Calculated properties

PET-OMAD-S (machine-learned potential) run on Al5PAs3Sb (Imm2) finished: formation energy per atom = -0.37 eV per atom
DFT (LDA) run on Ca₂Sc₂O₅ (No. 123) (remark: doubtful: it includes the strain energy of another functional's geometry) finished: formation energy per atom = -3.43 eV per atom
DFT (r2SCAN) run on NaBiHf₂O₆ (No. 12) finished: formation energy per atom = -2.69 eV per atom
MACE-MPA-0 (machine-learned potential) run on Ag₃PTe₄ (No. 215) finished: formation energy per atom = 0.01 eV per atom
DFT (PBEsol) run on Zr3Ru3Ge2Si (P-62m) finished: formation energy per atom = -0.92 eV per atom
PET-OMat-S (machine-learned potential) run on TiWPt2Si2 (P21/m) finished: formation energy per atom = -0.66 eV per atom
MACE-MPA-0+D3(BJ) (machine-learned potential) run on CaAu₂GeS₂Se₂ (No. 5) finished: formation energy per atom = -0.65 eV per atom
PET-MAD-S 1.6 (machine-learned potential) run on AuPd4 (I4/mmm) finished: formation energy per atom = -0.02 eV per atom
r2SCAN+rVV10 run on Ge6PbSe8 (R-3) finished: formation energy per atom = -0.16 eV per atom
rSCAN run on Au2CuIn (I4/mmm) finished: formation energy per atom = -0.11 eV per atom
hybrid DFT (HSE06) run on TiCr2AlC2 (P63/mmc) (remark: doubtful: it includes the strain energy of another functional's geometry) finished: formation energy per atom = -0.28 eV per atom
WC run on Sr5Ga5Pb (P-6m2) (remark: doubtful: it includes the strain energy of another functional's geometry) finished: formation energy per atom = -0.50 eV per atom
DFT (PBEsol) run on NbMo (No. 166) finished: formation energy per atom = 0.27 eV per atom
DFT (LDA) run on Mo3VS3Se5 (P3m1) (remark: doubtful: it includes the strain energy of another functional's geometry) finished: formation energy per atom = -0.84 eV per atom
RPA@r2SCAN run on InLiO2 (P63/mmc) finished: formation energy per atom = -1.86 eV per atom
DFT (r2SCAN) run on Cd₂SnS₃ (No. 71) finished: formation energy per atom = -0.62 eV per atom
r2SCAN+rVV10 run on V₂S₃Se (No. 156) (remark: doubtful: it includes the strain energy of another functional's geometry) finished: formation energy per atom = -1.04 eV per atom
DFT (PBEsol) run on Pb3Mg2S4Se (R3m) finished: formation energy per atom = -0.85 eV per atom
hybrid DFT (HSE06) run on ZrMoSi (No. 189) (remark: doubtful: it includes the strain energy of another functional's geometry) finished: formation energy per atom = -0.69 eV per atom
DFT (r2SCAN) run on TaIrCuAl₅ (No. 156) finished: formation energy per atom = -0.37 eV per atom
DFT (PBEsol) run on Ni₃Pd₃Ga₂ (No. 47) finished: formation energy per atom = -0.36 eV per atom
PET-OMat-S (machine-learned potential) run on InGa₅B₂N₈ (No. 160) finished: formation energy per atom = -0.29 eV per atom
rev-vdW-DF2 run on CeRuSbO (No. 129) (remark: doubtful: it includes the strain energy of another functional's geometry) finished: formation energy per atom = -1.69 eV per atom
SCAN+rVV10 run on SiSb2Te4 (R3m), R3m order with 10% unlike pairs (remark: doubtful: it includes the strain energy of another functional's geometry) finished: formation energy per atom = 0.04 eV per atom